Calculated properties

According to r2SCAN shifted to the HSE06 gap, NaBaZr2F11 in No. 88 has a refractive index at long wavelengths of 1.55, an electronic permittivity of 2.39, a refractive index at 589 nm of 1.56, a birefringence at long wavelengths of 0.015, a birefringence at 589 nm of 0.016 and a Abbe number of 83. At the r2SCAN+U shifted to the HSE06 gap level, CoFe(PO4)2 in No. 1 shows a refractive index at long wavelengths of 2.08, an electronic permittivity of 4.33, a refractive index at 589 nm of 2.15, a birefringence at long wavelengths of 0.059, a birefringence at 589 nm of 0.505 and an onset of direct absorption at 1 per μm of 1.80 eV. According to r2SCAN shifted to the HSE06 gap, LaCu2CmO4 in No. 164 has a refractive index at long wavelengths of 2.08, an electronic permittivity of 4.34, a refractive index at 589 nm of 2.17, a birefringence at long wavelengths of 0.120, a birefringence at 589 nm of 0.150 and a Abbe number of 17. According to r2SCAN+rVV10 shifted to the HSE06 gap, Cs3PuCl7 in Cm has a refractive index at long wavelengths of 1.71, an electronic permittivity of 2.92, a refractive index at 589 nm of 1.76, a birefringence at long wavelengths of 0.041, a birefringence at 589 nm of 0.060 and an onset of direct absorption at 1 per μm of 2.30 eV. At the r2SCAN+U+rVV10 shifted to the HSE06 gap level, LiTl2VCl5 in Cmc21 shows a refractive index at long wavelengths of 1.95, an electronic permittivity of 3.81, a refractive index at 589 nm of 2.01, a birefringence at long wavelengths of 0.037, a birefringence at 589 nm of 0.048 and a Abbe number of 23. According to r2SCAN shifted to the HSE06 gap, Zn2Te3O7(TeO3) in No. 62 has a refractive index at long wavelengths of 2.09, an electronic permittivity of 4.38, a refractive index at 589 nm of 2.16, a birefringence at long wavelengths of 0.120, a birefringence at 589 nm of 0.142 and a Abbe number of 21. According to r2SCAN shifted to the HSE06 gap, NiAs-type MgSe in P63/mmc has a refractive index at long wavelengths of 2.43, an electronic permittivity of 5.92, a refractive index at 589 nm of 2.56, a birefringence at long wavelengths of 0.010, a birefringence at 589 nm of 0.009 and a Abbe number of 16. As measured, MgSe (phase not stated) has a refractive index of 2.44 (at 589 nm). As measured, MgSe (rock salt, Fm-3m) has an electronic permittivity of 5.9. At the r2SCAN shifted to the HSE06 gap level, BiAsO4 in No. 88 shows a refractive index at long wavelengths of 2.16, an electronic permittivity of 4.65, a refractive index at 589 nm of 2.22, a birefringence at long wavelengths of 0.025, a birefringence at 589 nm of 0.026 and a Abbe number of 27. Experimentally, it has a refractive index of 2.2 (tetrarooseveltite, scheelite type, at 589 nm, mean index). According to r2SCAN+rVV10 shifted to the HSE06 gap, Rb2CaCeSe4 in No. 10 has a refractive index at long wavelengths of 2.27, an electronic permittivity of 5.16, a refractive index at 589 nm of 2.61, a birefringence at long wavelengths of 0.212, a birefringence at 589 nm of 0.433 and an onset of direct absorption at 1 per μm of 2.17 eV. At the r2SCAN shifted to the HSE06 gap level, Na2RhO2F in P-3m1 shows a refractive index at long wavelengths of 2.01, an electronic permittivity of 4.04, a refractive index at 589 nm of 2.09, a birefringence at long wavelengths of 0.269, a birefringence at 589 nm of 0.320 and a Abbe number of 16. According to r2SCAN+rVV10 shifted to the HSE06 gap, C6H8N6 in No. 15 has a refractive index at long wavelengths of 1.78, an electronic permittivity of 3.17, a refractive index at 589 nm of 1.83, a birefringence at long wavelengths of 0.444, a birefringence at 589 nm of 0.508 and a Abbe number of 23. According to r2SCAN shifted to the HSE06 gap, TlErMo2O8 in No. 164 has a refractive index at long wavelengths of 1.89, an electronic permittivity of 3.58, a refractive index at 589 nm of 1.94, a birefringence at long wavelengths of 0.040, a birefringence at 589 nm of 0.040 and a Abbe number of 27. According to r2SCAN+rVV10 shifted to the HSE06 gap, LiIn3As2Se2 in P-4m2 has a refractive index at long wavelengths of 2.86, an electronic permittivity of 8.18, a refractive index at 589 nm of 3.18, a birefringence at long wavelengths of 0.043, a birefringence at 589 nm of 0.063 and an onset of direct absorption at 1 per μm of 1.22 eV. At the r2SCAN+rVV10 shifted to the HSE06 gap level, K(NH3)2I in C2/c shows a refractive index at long wavelengths of 1.66, an electronic permittivity of 2.77, a refractive index at 589 nm of 1.70, a birefringence at long wavelengths of 0.048, a birefringence at 589 nm of 0.054 and a Abbe number of 31. According to r2SCAN shifted to the HSE06 gap, La3AsO3 in C2/m has a refractive index at long wavelengths of 2.61, an electronic permittivity of 6.81, a refractive index at 589 nm of 3.03, a birefringence at long wavelengths of 0.272, a birefringence at 589 nm of 0.701 and an onset of direct absorption at 1 per μm of 1.82 eV. According to r2SCAN+rVV10 shifted to the HSE06 gap, Cs2PbBrCl3 in No. 107 has a refractive index at long wavelengths of 1.81, an electronic permittivity of 3.27, a refractive index at 589 nm of 1.87, a birefringence at long wavelengths of 0.011, a birefringence at 589 nm of 0.033 and a Abbe number of 15.